Computed values

[ωB97M-V//r²SCAN+rVV10] a-HfO2 surface, no adsorbates, etch step CH3F(g) → CH3 (on 1 O) + F (on 1 Hf) (CH3F breaking its C-F bond), in-plane supercell area: 1.19 nm2 (remark: not checked against measurements; one patch of a glass that a learned potential made): activation barrier (from the adsorbed state) = 1.13 eV, transition-state energy (relative to the separated reactants) = 0.05 eV, reverse barrier = 2.01 eV
[transition-state theory on rev-vdW-DF2//r²SCAN+rVV10] clean W(110), reaction MoCp2H2 → C10H11Mo* + H* (by C-H scission; MoCp2H2 = bis(cyclopentadienyl)dihydridomolybdenum) at a full inhibitor layer of (dimethylamino)trimethylsilane (bound by SiMe3(NMe2) → SiC5H14N* + ½ H2; 2.0 per nm²), cell footprint 1.48 nm², gas pressure set to 10 Pa (remark: not checked against measurements; from a constrained structure, not a true saddle; other bonds change too; the inhibitors move aside, over an unknown barrier; the top may be a constrained point on the way into the layer; with estimated vibrations): log10 of the rate constant of the reaction from the adsorbed state in s⁻¹ (250 °C) = -7.7
[r²SCAN with spin–orbit coupling] hexagonal Lu6MoSb2 (space group #189), r2SCAN-relaxed structure (remark: without dispersion, so weakly bound layers or chains may lie too far apart): mean Fermi velocity = 2.56 ×10⁵ m/s
[ωB97M-V//ωB97X-D3(BJ)] reaction TeOF(g) + e⁻ → TeF⁺(g) + O⁻(g) + e⁻ (remark: not checked against measurements): thermochemical threshold energy at 0 K = 11.48 eV
[ωB97M-V//ωB97X-D3(BJ)] gas-phase dissociative ionization e⁻ + SiCl2(OMe2) → SiCl(OMe2)⁺ + Cl + 2 e⁻ (remark: not checked against measurements): thermochemical threshold energy at 0 K = 10.24 eV
[harmonic transition-state theory on rev-vdW-DF2] elementary step CH2CHC* + * → CHCHC* + H* on Mo(321) (remark: this method missed its lab check on barriers): log10 of the forward rate constant in s⁻¹ (200 °C) = 8.4, log10 of the forward rate constant in s⁻¹ (300 °C) = 9.2, log10 of the forward rate constant in s⁻¹ (400 °C) = 9.8, log10 of the backward rate constant in s⁻¹ (300 °C, per site at unit coverages) = 4.9
[HSE06-D3(BJ)//r²SCAN+rVV10] amorphous Al2O3 with 7.2 OH/nm², reaction O-H* + MoO2Cl2 → O-MoO2Cl* + HCl at a full inhibitor layer of bis(dimethylamino)dimethylsilane (bound by SiMe2(NMe2)2 + H* → SiC4H12N* + C2H7N; 1.8 per nm²), 1.11 nm² periodic slab model (remark: not checked against measurements; one patch of a glass that a learned potential made; the slab has a lower form): transition-state energy (relative to the separated reactants) = -0.50 eV, activation barrier (from the adsorbed state) = 1.15 eV, reaction energy (from the separated reactants to the adsorbed products) = -1.07 eV, reaction energy (from the separated reactants to the separated products) = -0.97 eV
[ωB97M-V without VV10//ωB97X-D3(BJ)] gaseous HfF4(NMe3), name: tetrafluoro(trimethylamine)hafnium: dipole moment = 5.83 D
[HSE06 on r²SCAN geometries] BN (space group F-43m), antiphase boundary on (110), after sliding sideways from the ideal structure, with 2×10²⁰ free electrons per cm³ (remark: not checked against measurements; the cell has little or no gap): fault energy = 6111 mJ/m²
[RPBE//r²SCAN+rVV10] (0001) face of beta-Si3N4 carrying 6.0 OH and 6.0 NH groups per square nanometer, etch step (*N)2(*NH)SiF + HF(g) + NH3(g) → (*N)(*NH)SiF2 + *NH + NH3(g) (HF breaking the Si-N back bond (to *N), with NH3 as the proton's relay), lateral cell size: 1.50 nm² (remark: not checked against measurements; a better way to the gas may need less; the surface is metastable, as it has a lower form): desorption energy of the gaseous product = 0.15 eV
[transition-state theory on rev-vdW-DF2//r²SCAN+rVV10] amorphous SiO2 after drying, with exposed, strained Si and a free OH coverage of 1.4 per nm², reaction SiH3Me → SiH2Me* + H* (opening one of the surface's Si-O bonds; SiH3Me = methylsilane), cell footprint 1.45 nm², gas pressure set to 10 Pa (remark: this method missed its lab check on sticking probabilities; one patch of a glass that a learned potential made; the product can fall back, so it assumes a further step that takes 1 s; the slab has a lower form): log10 of the net rate per site in s⁻¹, ignoring competing reactions (150 °C) = -0.1, log10 of the net rate per site in s⁻¹, ignoring competing reactions (250 °C) = -0.1, log10 of the net rate per site in s⁻¹, ignoring competing reactions (350 °C) = -0.9, log10 of the net rate per site in s⁻¹, ignoring competing reactions (450 °C) = -2.4
[HSE06] magnesia (MgO), H in an interstitial position next to H in an interstitial position, charge +1, spin 1/2, about D2h symmetry, nucleus: O with 1 H at 1.11 Å and 4 Mg at 2.02 to 2.14 Å, with the most spin, mean of 2 alike (remark: this charge is never the stable one): net p spin on the atom (in its PAW sphere) = 0.187 electrons
[optB88-vdW//rev-vdW-DF2] Al(CH3CH(CH2)CH3)(acac) adsorbed on Al-terminated RuAl(100), acac: acetylacetonate (remark: the same calculation in rev-vdW-DF2 missed its lab check): formation energy (against Al(s), CH4(g), H2O(g) and H2(g)) = 3.16 eV
[ωB97X-D3(BJ)] gaseous CF2Br⁺, singlet, cation of: bromodifluoromethyl radical: zero-point energy = 0.320 eV
[PBEsol ΔSCF on r²SCAN+rVV10 geometries] pristine NiAl (110) facet, O atom (bonded to C; one of 4 alike) of intact adsorbed Mo(CO)6, areal coverage of 1.08 per square nanometer (remark: not checked against measurements; at best metastable, as a reacted form is lower): core-level O 1s binding-energy shift (relative to O bonded to C in gaseous hexacarbonylmolybdenum, after adding the adsorbate-free surface's work function) = -2.24 eV
[ωB97M-V//ωB97X-D3(BJ)] gaseous FeH(CO)3, name: tricarbonylhydridoiron (remark: not checked against measurements; a ground state's spin is unsure): anion vertical detachment energy = 2.68 eV
[ωB97M-V//ωB97X-D3(BJ)] reaction GeCl2(OH2)⁺(g) → GeCl2(g) + H2O⁺(g) (remark: not checked against measurements): dissociation energy at 0 K = 3.90 eV
[r²SCAN+rVV10//rev-vdW-DF2] cleavage of NH2* into NH* and H* on Ir(211) with 9.1 NH per nm² preadsorbed, periodic surface cell of 1.09 square nanometres (remark: the same calculation in rev-vdW-DF2 missed its lab check on clean surfaces' barriers; the layer rearranges into a higher form than its reference, and a lower one may exist): activation barrier from the adsorbed reactant = 1.22 eV, reverse activation barrier from the separately adsorbed products = 0.59 eV, energy of the transition state less that on the clean surface, both relative to the gas = 0.94 eV
[HSE06 on r²SCAN geometries] amorphous In-Zn oxide (In:Zn = 1:5), O atom (bonded to 2 In and 1 Zn; 3.70 Å from the defect) at interstitial H (charge +1; as a hydroxyl; nearest metals Zn at 2.4 Å, Zn at 2.4 Å, Zn at 2.6 Å, Zn at 2.7 Å and Zn at 2.7 Å) (remark: such values missed their lab check; a learned potential made the glass): quadrupole coupling C_Q of ¹⁷O = -5.12 MHz
[RPBE ΔSCF on r²SCAN+rVV10 geometries] gaseous (tert-butylimido)tris(diethylamido)tantalum (Ta(NtBu)(NEt2)3), C atom (bonded to 3 H and C; C-C 1.52 Å; one of 6 alike), isolated-molecule calculation (remark: its lab check passed, but lacked some of these elements): core-level C 1s binding energy (from the vacuum level, calibrated to one measured line) = 289.95 eV, core-level C 1s binding-energy shift (relative to C bonded to 4 H in gaseous CH4) = -0.89 eV
[HSE06-D3(BJ)//r²SCAN+rVV10] H-covered Si(001)-2×1, with its top two layers of Ge, reaction H* + H* → H2(g) (recombinative desorption) at neighbouring atoms of two dimers in one row (Ge-H and Ge-H), 2.36 nm² simulation cell (remark: r2SCAN+rVV10 missed its lab check on barriers): activation barrier = 1.72 eV, reverse barrier (from the adsorbed products) = 0.02 eV, overall barrier (largest rise from any state to a later one, desorption included) = 1.74 eV
[B2GP-PLYP-D3(BJ)//ωB97X-D3(BJ)] gas-phase ion-pair formation e⁻ + SiMe2(vinyl) → SiMe2⁺ + C2H3⁻ + e⁻ (remark: not checked against measurements): thermochemical threshold energy at 0 K = 10.19 eV
[LC-ωPBE-D3(BJ)/SMD//B3LYP-D4] Si–Si bond rupture on H₂O attack in aqueous medium (silicon represented by the cluster Si(SiH3)(OH)2–SiH3), direct mechanism in pure water, no adduct, 3 extra explicit H2O (remark: this method missed its lab check): Gibbs energy barrier at 25 °C (largest rise from the reactants or any minimum reached first) = 101.0 kJ/mol, log10 of the Eyring rate per bond in s⁻¹ (25 °C, in pure water) = -4.9
[transition-state theory on r²SCAN+rVV10] native oxide of Co metal (wurtzite CoO(0001) model, 5.7 bridging OH groups per nm²), reaction OH* + BuSH → SBu* + H2O (BuSH = butanethiol), cell footprint 1.40 nm², gas pressure set to 10 Pa (remark: not checked against measurements): Arrhenius activation energy of desorption of the gaseous product (250 °C) = 0.73 eV, log10 of the prefactor of desorption of the gaseous product in s⁻¹ (250 °C) = 16.1, log10 of the rate constant of desorption of the gaseous product in s⁻¹ (250 °C) = 9.0